DFT results

Ti2WS6 in P-31m, trigonal was studied in DFT-PBEsol, where its enthalpy of formation equals -0.98 eV atom⁻¹. NiRuHfSi2 in I-4m2, tetragonal was studied in hybrid DFT (HSE06) (remark: doubtful: it includes the strain energy of another functional's geometry), where its enthalpy of formation equals -0.84 eV atom⁻¹. Au3Ba2 in Cmcm, orthorhombic was studied in DFT (LDA) (remark: doubtful: it includes the strain energy of another functional's geometry), where its enthalpy of formation equals -0.56 eV atom⁻¹. Within hybrid DFT (HSE06), Ta2PdTe6 in C2/m, monoclinic (remark: doubtful: it includes the strain energy of another functional's geometry) is found to have an enthalpy of formation of -0.47 eV atom⁻¹. PbSnO3 in R3c was studied in MACE-MPA-0 (machine-learned potential), where its enthalpy of formation equals -1.54 eV atom⁻¹. ReEuBa2O6 in Fm-3m, cubic was studied in DFT-PBEsol (remark: not the ground state), where its enthalpy of formation equals -2.62 eV atom⁻¹. In2CuAgNi2 in P3m1, trigonal was studied in MACE-MPA-0 (machine-learned potential), where its enthalpy of formation equals 0.02 eV atom⁻¹. Within r2SCAN+D4+SOC, CuGa2Te4 in I-42m (remark: doubtful: it includes the strain energy of another functional's geometry) is found to have an enthalpy of formation of -0.29 eV atom⁻¹.